Simulation summary

Formula, Case, Theory, Remark, Barrier height from the separately adsorbed reactants [eV]
reaction Ti(N(CH3)2)2Cl2* + SiH3* → Ti(N(CH3)2)2Cl* + SiH3Cl* on Si-terminated C49-TiSi2(021) (axes a < c < b), -, rev-vdW-DF2, this method missed its lab check, 1.06
the reaction H2* + Cl* → HCl* + H* on Si-terminated PtSi(011) (axes b < a < c) precovered with 6.3 Cl per nm², 1.58 nm² cell, rev-vdW-DF2, "this method missed its lab check on clean surfaces' barriers; the layer rearranges into a higher form than its reference, and a lower one may exist", 0.77